First-principles data

According to HSE, In2GeTe (I-42d) has a theoretical Eg (direct) of 0.50 eV and a theoretical fundamental gap including spin–orbit effects of 0.31 eV.
According to r²SCAN, AgGa₅S₈ (P4̄2m, no. 111) has a theoretical Eg (direct) of 1.92 eV.
According to r²SCAN, ordered Mg₀.₆Hg₀.₄Se (Imm2, no. 44) has a theoretical Eg (direct) of 1.39 eV.
According to HSE, MgSc₂O₄ (Fd3̄m, no. 227) has a theoretical Eg (direct) of 5.75 eV, a ρ of 3.54 g/cm3 and an energy relative to competing phases of 38 meV/atom.